DFT results

Within r2SCAN+rVV10, LaHf4Se8 (No. 166) (remark: metallic, and in good metals electrons carry most of the heat) is found to have a B/G of 1.58, a longitudinal elastic wave velocity (vl) of 3.69 km s⁻¹, a shear wave velocity of 2.16 km s⁻¹, an average elastic wave velocity vm of 2.39 km s⁻¹, a ΘD of 240 K and a minimum lattice contribution to the thermal conductivity of 0.51 W/(m K).

SrLaTa2O3N3 (No. 1) was studied in r2SCAN meta-GGA, where its B/G equals 1.80, its longitudinal elastic wave velocity (vl) equals 5.87 km s⁻¹, its shear wave velocity equals 3.32 km s⁻¹, its average elastic wave velocity vm equals 3.69 km s⁻¹, its ΘD equals 464 K and its minimum lattice contribution to the thermal conductivity equals 1.2 W/(m K).

Within r2SCAN meta-GGA, La3Fe2Si4 (No. 12) (remark: metallic, and in good metals electrons carry most of the heat) is found to have a B/G of 1.69, a longitudinal elastic wave velocity (vl) of 4.97 km s⁻¹, a shear wave velocity of 2.86 km s⁻¹, an average elastic wave velocity vm of 3.18 km s⁻¹, a ΘD of 342 K and a minimum lattice contribution to the thermal conductivity of 0.78 W/(m K).

IrTe6I3 (No. 167) was studied in r2SCAN+rVV10, where its B/G equals 2.10, its longitudinal elastic wave velocity (vl) equals 2.26 km s⁻¹, its shear wave velocity equals 1.22 km s⁻¹, its average elastic wave velocity vm equals 1.36 km s⁻¹, its ΘD equals 125 K and its minimum lattice contribution to the thermal conductivity equals 0.25 W/(m K).

Sr2AuGa2 (C2/m) was studied in r2SCAN meta-GGA (remark: metallic, and in good metals electrons carry most of the heat), where its B/G equals 2.28, its longitudinal elastic wave velocity (vl) equals 3.18 km s⁻¹, its shear wave velocity equals 1.67 km s⁻¹, its average elastic wave velocity vm equals 1.87 km s⁻¹, its ΘD equals 184 K and its minimum lattice contribution to the thermal conductivity equals 0.40 W/(m K).

V3WIr4 (No. 65) was studied in r2SCAN meta-GGA (remark: metallic, and in good metals electrons carry most of the heat), where its B/G equals 2.12, its longitudinal elastic wave velocity (vl) equals 5.51 km s⁻¹, its shear wave velocity equals 2.97 km s⁻¹, its average elastic wave velocity vm equals 3.31 km s⁻¹, its ΘD equals 409 K and its minimum lattice contribution to the thermal conductivity equals 1.1 W/(m K).

In3Se4 (No. 12) was studied in r2SCAN+rVV10 (remark: metallic, and in good metals electrons carry most of the heat), where its B/G equals 2.34, its longitudinal elastic wave velocity (vl) equals 3.54 km s⁻¹, its shear wave velocity equals 1.85 km s⁻¹, its average elastic wave velocity vm equals 2.07 km s⁻¹, its ΘD equals 208 K and its minimum lattice contribution to the thermal conductivity equals 0.46 W/(m K).

Within r2SCAN meta-GGA, Mn4C (No. 221) (remark: metallic, and in good metals electrons carry most of the heat) is found to have a B/G of 1.10, a longitudinal elastic wave velocity (vl) of 6.15 km s⁻¹, a shear wave velocity of 3.94 km s⁻¹, an average elastic wave velocity vm of 4.33 km s⁻¹, a ΘD of 552 K and a minimum lattice contribution to the thermal conductivity of 1.4 W/(m K).

Within r2SCAN meta-GGA, Er2Au (Pnma) (remark: metallic, and in good metals electrons carry most of the heat) is found to have a B/G of 2.66, a longitudinal elastic wave velocity (vl) of 3.05 km s⁻¹, a shear wave velocity of 1.53 km s⁻¹, an average elastic wave velocity vm of 1.71 km s⁻¹, a ΘD of 174 K and a minimum lattice contribution to the thermal conductivity of 0.40 W/(m K).

C10H11NO8Zn (No. 4) was studied in r2SCAN+rVV10, where its B/G equals 1.92, its longitudinal elastic wave velocity (vl) equals 5.08 km s⁻¹, its shear wave velocity equals 2.81 km s⁻¹, its average elastic wave velocity vm equals 3.13 km s⁻¹, its ΘD equals 456 K and its minimum lattice contribution to the thermal conductivity equals 1.4 W/(m K).

YbNiAl2 (No. 63) was studied in r2SCAN meta-GGA (remark: metallic, and in good metals electrons carry most of the heat), where its B/G equals 1.55, its longitudinal elastic wave velocity (vl) equals 4.66 km s⁻¹, its shear wave velocity equals 2.75 km s⁻¹, its average elastic wave velocity vm equals 3.04 km s⁻¹, its ΘD equals 349 K and its minimum lattice contribution to the thermal conductivity equals 0.84 W/(m K).

Y7Fe2Te2 (No. 44) was studied in r2SCAN meta-GGA (remark: metallic, and in good metals electrons carry most of the heat), where its B/G equals 1.67, its longitudinal elastic wave velocity (vl) equals 4.33 km s⁻¹, its shear wave velocity equals 2.50 km s⁻¹, its average elastic wave velocity vm equals 2.77 km s⁻¹, its ΘD equals 274 K and its minimum lattice contribution to the thermal conductivity equals 0.57 W/(m K).